Calculated properties

With r2SCAN meta-GGA, we obtain for RuZr on amorphous HfO2 (remark: a learned potential made the glass) a separated-electrode WF of 3.449 eV and an unrelaxed work of adhesion of 3.096 J m-2.